Within LC-ωPBE-D3(BJ)/SMD//B3LYP-D4, the reaction CH<sub>3</sub>C(O)OOH + GeHF<sub>2</sub>(GeH<sub>3</sub>) → CH<sub>3</sub>COOH + GeF<sub>2</sub>(OH)(GeH<sub>3</sub>) in aqueous solution (purely implicit solvation in pure water, undissociated molecules at 1 M) (remark: checked against only a few measurements) is found to have a Gibbs free energy change for the reaction at 25 °C of -390.3 kJ mol⁻¹.
Within LC-ωPBE-D3(BJ)/SMD//B3LYP-D4, the reaction SiHF(SiH<sub>3</sub>)<sub>2</sub> + H<sub>2</sub>O → HF + SiH(OH)(SiH<sub>3</sub>)<sub>2</sub> in aqueous solution (purely implicit solvation in pure water, undissociated molecules at 1 M) (remark: checked against only a few measurements; the continuum hydrates HF too weakly) is found to have a Gibbs free energy change for the reaction at 25 °C of 30.5 kJ mol⁻¹.
the reaction HF + GeHF<sub>2</sub>(GeH<sub>3</sub>) → GeHF<sub>3</sub> + GeH<sub>4</sub> in aqueous solution (purely implicit solvation in pure water, undissociated molecules at 1 M) was studied in r2SCAN-D4/SMD//B3LYP-D4 (remark: checked against only a few measurements; the continuum hydrates HF too weakly), where its Gibbs free energy change for the reaction at 25 °C equals -31.0 kJ mol⁻¹.
Within PBE0-D3(BJ)/SMD//B3LYP-D4, the reaction HF + Zn(OH)(OIn(OH)<sub>2</sub>(H<sub>2</sub>O))(H<sub>2</sub>O)<sub>2</sub> → InF(OH)<sub>2</sub>(H<sub>2</sub>O) + Zn(OH)<sub>2</sub>(H<sub>2</sub>O)<sub>2</sub> in water (purely implicit solvation in pure water, undissociated molecules at 1 M) (remark: checked against only a few measurements; the continuum hydrates HF too weakly) is found to have a Gibbs free energy change for the reaction at 25 °C of 24.1 kJ mol⁻¹.
Within r2SCAN-D4/SMD//B3LYP-D4, the aqueous reaction H2O + GeH(OH)2(SiH3) → H2 + Ge(OH)3(SiH3) (undissociated molecules at 1 mol/L in pure water, no explicit solvent) (remark: checked against only a few measurements) is found to have a Gibbs free energy change for the reaction at 25 °C of -32.7 kJ mol⁻¹.
Within ωB97M-V/C-PCM//B3LYP-D4, the aqueous H<sub>2</sub>O + Si(OH)<sub>3</sub>(CH<sub>2</sub>Si(OH)<sub>3</sub>) reaction that gives Si(OH)<sub>3</sub>(CH<sub>3</sub>) + Si(OH)<sub>4</sub> (purely implicit solvation in pure water, undissociated molecules at 1 M) (remark: checked against only a few measurements) is found to have a Gibbs free energy change for the reaction at 25 °C of -95.8 kJ mol⁻¹.
the aqueous reaction H3PO4 + Ti(OH)3(OTi(OH)3) → Ti(OH)3(OP(O)(OH)2) + Ti(OH)4 (undissociated molecules at 1 mol/L in pure water, no explicit solvent) was studied in PBE0-D3(BJ)/SMD//B3LYP-D4 (remark: checked against only a few measurements), where its Gibbs free energy change for the reaction at 25 °C equals 0.1 kJ mol⁻¹.
Within ωB97M-V/SMD//B3LYP-D4, the reaction HF + SiH<sub>3</sub>(OH) → SiH<sub>3</sub>F + H<sub>2</sub>O in aqueous solution (purely implicit solvation in pure water, undissociated molecules at 1 M) (remark: checked against only a few measurements; the continuum hydrates HF too weakly) is found to have a Gibbs free energy change for the reaction at 25 °C of -32.3 kJ mol⁻¹ and a reaction electronic energy of -41.3 kJ mol⁻¹.